According to PBE, the (112̄0) surface plane of KHgSb in P6₃/mmc, No. 194 (t_film = 4.8 Å) has an electron affinity of 2.20 eV.